Task: estimate the BEEF-vdW result for half-Heusler MgCuSb (remark: doubtful).
Answer: ⟨v$_{F}$⟩ 6.664 10⁵ m/s

Task: estimate the DFT (r2SCAN) result for TiCuPtAl (F$\bar{4}$3m, cubic).
Answer: lowest q = 0 optical phonon frequency ν$_{opt}$ (minus sign if imaginary) 95.55 cm-1

Task: estimate the MACE-MPA-0 (machine-learned potential) result for Ta$_{2}$P$_{3}$ (P$\bar{6}$m2, hexagonal) (remark: without LO-TO splitting).
Answer: highest optical phonon frequency at Γ 396 cm-1

Task: estimate the DFT-PBEsol result for TaNb$_{2}$W$_{3}$ (P4/mmm, tetragonal).
Answer: average volume per atom 16.5 Å³ per atom

Task: estimate the B3LYP result for Ca$_{2}$NI (P6$_{3}$/mmc, hexagonal).
Answer: theoretical direct band gap 4.019 eV

Q: What does r2SCAN0 give for InGa$_{4}$BAs$_{6}$ (P3m1, trigonal)?
A: The theoretical band-gap energy is 0.97 eV.

Q: What does PET-OMat-S (machine-learned potential) give for CeZn$_{2}$GaAl (Imm2, orthorhombic)?
A: The bulk modulus K is 71 GPa.

Task: estimate the hybrid DFT (HSE06) result for CsAgPdO$_{2}$ (C2/m, monoclinic) (on the lattice of CsKPdO2).
Answer: theoretical direct band gap 0.761 eV